Calculated properties

Li4La3SbO8 (I4mm) was studied in PBEsol (remark: doubtful: the cell and its end members may not have kept one structure), where its energy of mixing from LiLaO2 and LiSbO2 in the P4/nmm structure equals 7.895 meV/atom.